First-principles data

amorphous In-Zn mixed oxide with a molar In-to-Zn ratio of 1:1, In atom (neighbours O at 2.10, 2.12, 2.13, 2.31 and 2.41 Å; H at 1.82 Å; nearest metal Zn at 3.11 Å; 1.82 Å from the defect) at interstitial H (charge -1; as H on metal; nearest metals In at 1.8 Å, In at 2.0 Å, In at 2.9 Å, In at 2.9 Å and In at 3.0 Å)
functional: r2SCAN ΔSCF
remark: not checked against measurements; a learned potential made the glass; usually not the lowest form at this charge; without the cell's charged background, about 0.2 eV higher per unit of positive charge
In 3d core-level shift (CLS) from the mean In binding energy in the pristine film: -0.40 eV

InGaZnO4 in a low-density amorphous state at 5.53 g/cm³, O atom (of a hydroxyl; neighbours Ga at 2.12 Å (which has 5 O), In at 2.23 Å (6 O), In at 2.27 Å (5 O); H at 0.964 Å; 0.96 Å from the defect) at interstitial H (charge +1; as a hydroxyl; nearest metals In at 2.6 Å, Ga at 2.6 Å, In at 3.0 Å, Ga at 3.0 Å and Zn at 3.5 Å)
functional: HSE06 on r2SCAN geometries
remark: such values missed their lab check; a learned potential made the glass; includes a lasting rearrangement of the glass
¹⁷O C_Q: -6.90 MHz
quadrupolar asymmetry: 0.33

NH2/NH-terminated β-Si3N4(0001) (6.0 NH2 nm⁻², 6.0 NH nm⁻²), band of the scissor of NH2 bonded to Si (mixed with the antisymmetric deformation of CH3 bonded to N; one mode per cell) at the reacting site after the step N-H* + SiMe2(NMe2)2 → N-SiMe2(NMe2)* + HNMe2, 1.5 nm² supercell
functional: GGA-PBEsol
remark: not checked against measurements; the product may have lower forms
IR intensity per cell with the field normal to the surface: 0.1 km/mol

amorphous In-Ga-Zn oxide (In:Ga:Zn = 10:1:1), O atom (bonded to 4 In; 3.12 Å from the defect) at an O vacancy holding two H (charge +2; as one H on metal and a hydroxyl; the missing O was bonded to 4 In; nearest metals In at 2.1 Å, In at 2.2 Å, In at 2.3 Å, In at 2.3 Å and In at 3.4 Å)
functional: r²SCAN
remark: such values missed their lab check; a learned potential made the glass
¹⁷O C_Q: -1.86 MHz
quadrupolar asymmetry: 0.28

H at the (11-21)[1-100] symmetric tilt grain boundary in hcp Ru, interstitial, 1.19 solute atoms per nm²
functional: PBEsol + Landauer transport
remark: the same calculation in r2SCAN missed its lab check on pure metals' clean boundaries; the solute hardly binds there; the solute's site lies off the boundary plane
added area-specific resistance vs. the undoped boundary: 0.011 fΩ m²
ASR (area-specific resistance): 0.408 fΩ m²
mean electron reflectivity: 38.9 %
Landauer–Büttiker conductance per unit area: 0.9526 ×10¹⁵ S/m²

Zr (space group P63/mmc), W on Zr's site at the I2 stacking fault on (0001)
functional: PBEsol on r2SCAN geometries
remark: not checked against measurements; a lower structure may be missing
segregation energy at the site closest to the fault plane (negative = bound): -0.146 eV
segregation energy at the lowest-energy site near the fault (negative = bound): -0.180 eV

Si–O bond cleavage in SiF3-OSi(OH)3 (SiO2 cluster model) by HF with acetic acid in aqueous solution, extra explicit H2O: 3, etchant: 1 mol/L, preassociated, mechanism: associative
functional: LC-ωPBE-D3(BJ)/SMD//B3LYP-D4
remark: this method missed its lab check; the change with temperature is unreliable
base-10 logarithm of the per-bond Eyring rate in s⁻¹ at 80 °C and a pre-associated etchant concentration of 1 mol L⁻¹: 6.9

amorphous In-Zn mixed oxide with a molar In-to-Zn ratio of 1:3, O atom (bonded to 3 In and 1 Zn; 3.79 Å from the defect) at interstitial H (charge +1; as a hydroxyl; nearest metals Zn at 2.3 Å, In at 2.7 Å, Zn at 2.7 Å, Zn at 2.8 Å and In at 2.8 Å)
functional: r²SCAN
remark: such values missed their lab check; a learned potential made the glass
¹⁷O C_Q: 4.26 MHz
quadrupolar asymmetry: 0.65

the gas-phase dissociative electron attachment e⁻ + MoCl(NCMe)2 → MoCl(NCMe)⁻ + MeCN, NCMe: acetonitrile
functional: PBE0-D3(BJ)//ωB97X-D3(BJ)
remark: not checked against measurements
thermochemical onset at 0 K: -0.49 eV

electron-attachment-induced fragmentation of vapor-phase AsClBr2 into AsClBr⁻ and neutral Br
functional: CCSD(T)//ωB97X-D3(BJ)
remark: not checked against measurements; a ground state's spin is unsure
thermochemical onset at 0 K: 0.63 eV

the reaction Al(Me-amd)Cl2* → AlCl2* + Me-amd* on Al-terminated RuAl(100), Me-amd: N,N'-dimethylacetamidinate
functional: rev-vdW-DF2
remark: this method puts whole depositions too far uphill
ΔE_rxn (species adsorbed separately): 0.41 eV

reaction Sc(CH3CH(CH2)CH3)I2* → Sc(CH3C(CH2)CH3)I2* + H* on Al/Sc-terminated Al3Sc(111)
functional: harmonic transition-state theory on r2SCAN+rVV10//rev-vdW-DF2
remark: the same calculation in rev-vdW-DF2 missed its lab check on barriers; the barrier may be too low, as DFT didn't follow the whole path
lg(k_fwd/s⁻¹) at 200 °C: 7.0
lg(k_fwd/s⁻¹) at 300 °C: 8.0
lg(k_fwd/s⁻¹) at 400 °C: 8.8
common logarithm of the rate constant of the back reaction in s⁻¹ per site, at 300 °C and unit coverages: 6.2

Al-substituted rutile TiO2 (16-f.u. supercell, 2 Al_Ti, 1 oxygen vacancy), lowest arrangement found, (110) film strained 50% of the way to the lattice of RuO2, space group Cm, the ideal rutile cell's axes a ≤ b, single domain at 0 K and fixed strain
functional: LDA
remark: the same calculation in r2SCAN+rVV10 missed its lab check; the rutile cell can't hold a distortion that may lower it; for one orientation of the dopants; the cell is polar, so this may be a frozen ferroelectric's response; undoped rutile TiO2 comes out much too soft
average static dielectric constant: 102
out-of-plane static dielectric constant: 88.1
static dielectric constant ε_0 in the a direction: 76.6
b-axis static dielectric constant: 76.6
ε_c(0): 152

zinc-blende InP, Co_In defect, 1 × 10^20 defects per cm^3, each with charge -1 and 3 unpaired electrons, no phonon scattering by free carriers
functional: r2SCAN + T-matrix and Boltzmann transport
remark: this method missed its lab check on dopants that give free carriers; the defect's scattering is probably a little low; leaves out scattering by the defect's spin or reorientation
average inverse phonon lifetime due to defects at 0.5 THz: 0.022 ns⁻¹
average inverse phonon lifetime due to defects at 1 THz: 0.53 ns⁻¹
average inverse phonon lifetime due to defects at 1.5 THz: 4.9 ns⁻¹
average inverse phonon lifetime due to defects at 2 THz: 28 ns⁻¹
average inverse phonon lifetime due to defects at 3 THz: 87 ns⁻¹

La–Hf pair (neutral atoms, isolated), most stable electronic state found, E = 0 for the dissociated atoms
functional: scalar-relativistic MP2
remark: not checked against measurements; lacks spin-orbit coupling, which matters here
interatomic potential energy U(r) at r = 1.1 Å: 191.4 eV
interatomic potential energy U(r) at r = 1.2 Å: 124.1 eV
interatomic potential energy U(r) at r = 1.3 Å: 81.16 eV
interatomic potential energy U(r) at r = 1.4 Å: 52.68 eV
interatomic potential energy U(r) at r = 1.5 Å: 33.95 eV
interatomic potential energy U(r) at r = 1.6 Å: 21.32 eV

gaseous Ti(OEt)2, name: diethoxotitanium
functional: ωB97M-V without VV10//ωB97X-D3(BJ)
dipole moment: 0.34 D

diamond cubic Si, C_Si–H_i pair, charge -1, atom: Si with 3 Si at 2.29 to 2.30 Å, 2.0 Å from the defect
functional: r2SCAN ΔSCF
remark: such values missed their lab check; one k-point can split like atoms by about 0.3 eV; the frozen core may make Si's shifts 10 to 20% too large
ΔBE(Si 2p) vs. defect-free bulk: -1.44 eV
initial-state Si 2p binding-energy shift with respect to the pristine crystal: -1.06 eV
ΔE_B(Si 2p) due to final-state effects (vs. the pristine host): -0.38 eV

bare, unpassivated (-111) surface of the monoclinic polymorph of HfO2, surface O atom (bonded to 2 Hf, and to C of the adsorbate; level with the adsorbate-free surface's top heavy atom) beside intact adsorbed Mo(CO)6, at a coverage of 0.76/nm²
functional: r2SCAN on r2SCAN+rVV10 geometries
Bader effective charge of oxygen in the ground state: -1.30 e
final-state Bader charge of O, including the core-hole charge: -0.78 e

gas-phase EI fragmentation BiH3 + e⁻ → [BiH2]⁺ + H + 2e⁻
functional: ωB97M-V//ωB97X-D3(BJ)
remark: not checked against measurements
thermochemical onset at 0 K: 10.64 eV

the gas-phase ion-pair formation e⁻ + GaCl2(OH2) → GaCl(OH2)⁺ + Cl⁻ + e⁻
functional: PBE0-D3(BJ)//ωB97X-D3(BJ)
remark: not checked against measurements
thermochemical onset at 0 K: 7.41 eV

reaction Mo(PhEt)2* → Mo(cyclo[C(CHCH3)CHCHCHCHCH])(PhEt)* + H* on Mo(110) precovered with 1.1 PhEt per nm², 1.75 nm² cell, PhEt: ethylbenzene
functional: rev-vdW-DF2
remark: this method missed its lab check on clean surfaces' barriers
barrier height from the adsorbed reactant to the transition state: 0.22 eV
change in transition-state energy from the clean surface, with both energies relative to the gas: 0.25 eV

the gas-phase dissociation SiH3OO → O2 + SiH3, parent molecule: silylperoxyl radical
functional: CCSD(T)//ωB97X-D3(BJ)
remark: not checked against measurements
bond strength (BDE, 0 K): 2.10 eV

second intermediate in the aqueous cleavage of the Si-O bond of Si(OH)3-OSi(OH)3 (a cluster model of SiO2) by HF with acetic acid, 3 further explicit waters, etchant at 1 mol/L, its parts already together, associative path; at this point: adduct
functional: B3LYP-D4/C-PCM
Si-O bond distance (bond to the leaving group): 1.889 Å
Si-F bond length (entering group): 1.688 Å
angle between the newly bound group and the leaving group at the reaction center: 178 °

ligand-exchange pathway from RhCl(CO)2 + SiH(CH3)3 to RhH(CO)2 + SiCl(CH3)3 in the gas phase
functional: r2SCAN-D4//ωB97X-D3(BJ)
remark: not checked against measurements
enthalpy of the singlet transition state for step 2 of 2 relative to the separated reactants at 298 K: -54.4 kJ mol⁻¹